[LAK on r2SCAN geometries] a-InGaZnO₄ model prepared by cooling at 3 K/ps, O atom (bonded to 3 In; 3.84 Å from the defect) at an O vacancy holding two H (charge 0; as two H on metals; the missing O was bonded to 1 In, 1 Ga and 2 Zn; nearest metals Ga at 1.9 Å, Zn at 2.2 Å, In at 2.4 Å, Zn at 2.5 Å and Ga at 3.5 Å) (remark: such values missed their lab check; a learned potential made the glass): ¹⁷O quadrupolar coupling constant C_Q = 3.29 MHz